{"compound": "Al4 O8 Sn1", "space_group": "C2/m, #12", "method": "r2SCAN", "harmonic mean of the directional hole effective masses [m₀]": 4.243}
{"compound": "N2 O1 Ti2", "space_group": "Cmc2_1, #36", "system": "+1.2% shear strain between [100] and [001]", "method": "mBJ", "remark": "doubtful", "harmonic mean of the directional hole effective masses [m₀]": 2.259}
{"compound": "ZrSnSSe3", "space_group": "P3m1", "system": "+2.4% biaxial strain in the (0001) plane, other dimensions held", "method": "r2SCAN+rVV10", "harmonic mean of the directional hole effective masses [m₀]": 0.742, "energy difference ΔE with respect to the unstrained lattice [meV atom⁻¹]": 13.20, "average in-plane stress (tensile positive) [GPa]": 3.295}
{"compound": "O4 Si1 Sn1", "space_group": "C222_1, #20", "method": "PBE", "harmonic mean of the directional hole effective masses [m₀]": 4.088, "highest Gamma-point phonon wavenumber of the calculated cell [cm-1]": 1024}